Task: estimate the DFT-r2SCAN result for substitutional Cu on Si sites at the (112)[1-10] symmetric tilt grain boundary of C11b-WSi2 (one solute per 0.82 nm² of GB, occupying the most loosely packed Si site) (remark: not checked against measurements).
Answer: segregation energy from a substitutional site in bulk WSi2 (negative if bound) -0.21 eV

Q: What does RPBE give for substitutional Si on W sites at the WSi2(110)/TiN(111) interface (tetragonal WSi2, Ti-terminated TiN) (antisite coverage of 1 per 0.71 nm², lattice matching 4:9 (surface cells), θ = 0.2°, ε(TiN) = 1.2%, 0.4%) (remark: not checked against measurements; an idealized interface, with no sites tried inside the TiN)?
A: The segregation energy from a substitutional site in bulk WSi2 (negative if bound) (most stable site) is -3.63 eV.